DFT results

crystal; symmetry; system; functional; work function Φ [eV]
orthorhombic SrMgIn₂ intermetallic; Cmcm, orthorhombic; (001) slab; r2SCAN+rVV10; 3.12
orthorhombic titanium ruthenium oxide TiRu₃O₈ (010) surface; Immm, orthorhombic; -; r2SCAN; 5.96
orthorhombic thorium aluminum carbide Th₂Al₂C₃ (210) surface; Pnnm, orthorhombic; -; PBEsol; 3.26
monoclinic Sc₅SbSe₅ (010) surface; C2/m, monoclinic; -; r2SCAN; 3.60
Zr2RhAl3; R-3m; (11-20) surface; r2SCAN; 4.18
monoclinic bismuth rhodium oxide Bi₅Rh₂O₁₂ (201̄) surface; C2/m, monoclinic; -; r2SCAN; 3.87
L10 NiPt; P4/mmm; (201) surface; r2SCAN+rVV10; 4.86
orthorhombic Cs₂Au₄Cd₅ intermetallic; Fmmm, orthorhombic; (010) slab; r2SCAN; 2.32